HSE run on Sc₃BiSe₄Te₂ (space group Cm) finished: calculated smallest direct gap = 1.629 eV
PBE0@PBE run on ordered Mg₀.₅Hg₀.₅S (space group P4̄m2) finished: calculated smallest direct gap = 2.814 eV
r²SCAN run on CaTa₂O₆ (space group P4/mmm) finished: calculated smallest direct gap = 2.892 eV
HISS run on PbMgSnTe3 (space group Imm2) finished: calculated smallest direct gap = 1.287 eV
HSE06+D3(BJ) run on bismuthinite (Bi₂S₃), -0.75% (100) biaxial strain finished: calculated smallest direct gap = 1.905 eV, energy relative to the unstrained cell = 0.873 meV/atom, mean in-plane stress, positive in tension = -0.829 GPa; vs measured: Bi2S3 (Pnma): smallest direct gap = 1.7 eV (electrodeposited film)
r²SCAN run on CdZn4Se4Te (space group R3m), +0.8% biaxial strain in the (11-20) plane (remark: doubtful: the gap is so narrow that the bands may be crossed or inverted) finished: calculated smallest direct gap = 0.142 eV
HSE run on In₃AlN₃As (space group Cm) finished: calculated smallest direct gap = 0.725 eV
RS-DDH run on CsS (space group P6̄m2) finished: calculated smallest direct gap = 4.111 eV
revTPSS run on t-HfO₂, +1.2% (100) biaxial strain finished: calculated smallest direct gap = 4.696 eV; vs measured: unstrained HfO2 (phase not stated): smallest direct gap = 5.9 eV
HISS run on α-GaN, applied [112̄0]–[11̄00] shear of +4.5% finished: calculated smallest direct gap = 3.906 eV; vs measured: unstrained GaN (P63mc): band gap = 3.39 eV (300 K)
HSE run on GeF₂ (space group P2₁2₁2₁) finished: calculated smallest direct gap = 5.627 eV
HSE run on Sr₄SnSe₅ (space group R3̄m) finished: calculated smallest direct gap = 2.162 eV